1. dicobalt silicide [#225]: r2SCAN-L (remark: doubtful) near-EF spin polarization -16.91 %, maximum site-projected spin moment 0.160 μ_B
2. Ca1 Ge1 Mg1 [#129]: optPBE-vdW lowest optical-branch frequency at the BZ center (negative for an imaginary mode) 101.2 1/cm
3. ordered Mg0.5Cd0.5Se [#115]: PET-OMat-S (machine-learned potential) lowest optical-branch frequency at the BZ center (negative for an imaginary mode) 41.56 1/cm
4. ZrInSeS [R3m]: PBEsol lowest optical-branch frequency at the BZ center (negative for an imaginary mode) 22.93 1/cm
5. Ga4 In1 N4 Sb1 [#8]: HSE12 calculated energy gap 0.00 eV
6. Zn6SeSTe4 [I222], -2.4% biaxial strain in the (010) plane: r2SCAN+rVV10 calculated energy gap 0.80 eV
7. LiIrSe2 [R-3m], +3% biaxial strain in the (11-20) plane: r2SCAN lowest optical-branch frequency at the BZ center (negative for an imaginary mode) -77.05 1/cm
8. InGa2Te2Se [Cm]: r2SCAN+rVV10 hole effective mass (harmonic mean over directions) 0.611 m_0
9. Ag1 B1 Mg1 O3 [#2]: PBEsol static k value 8.6
10. Ag3 N1 Pd1 [#221]: SevenNet-l3i5 (machine-learned potential) (remark: without LO-TO splitting) highest Γ-point phonon frequency 597 1/cm
11. Ag1 O2 Sr1 [#123], +0.8% uniaxial strain along [001]: LDA lowest optical-branch frequency at the BZ center (negative for an imaginary mode) 86.60 1/cm
12. ordered Mg1.5Hg0.5PbS3 [#156]: vdW-DF (remark: doubtful: it includes the strain energy of another functional's geometry) formation energy per atom -1.03 eV per atom
13. ordered BeSnP1.5As0.5 [#5]: HSE06 calculated smallest valence-to-conduction band gap at the same k-point 1.618 eV
14. NaMgP [R-3m]: PBEsol formation energy per atom -0.59 eV per atom
15. rock-salt BaO [Fm-3m]: HSE06 calculated energy gap 3.32 eV; vs observed: band gap 4.0 eV (rocksalt)
16. Cd4SSe2Te [P-4m2]: GLLB-SC CBM effective mass 0.10 m_0